Computed values

Q: What does r2SCAN meta-GGA give for IrC₂ (space group Immm, #71) (fixed IrB₂ cell)?
A: The electronic DOS in a window of about ±0.4 eV centered on the Fermi energy is 0.459 states/eV per atom and the highest Γ-point phonon frequency of the simulation cell is 1036 cm^-1.

Q: What does WC give for Cd2Rh2Ge (space group C2/m)?
A: The electronic DOS in a window of about ±0.4 eV centered on the Fermi energy is 0.429 states/eV per atom.

Q: What does MS-PBEl give for MgInGa4O8 (space group F-43m)?
A: The electronic DOS in a window of about ±0.4 eV centered on the Fermi energy is 0.089 states/eV per atom.

Task: estimate the optB88-vdW+SOC result for ScPt₂Ag (space group P4/mmm, #123).
Answer: electronic DOS in a window of about ±0.4 eV centered on the Fermi energy 0.201 states/eV per atom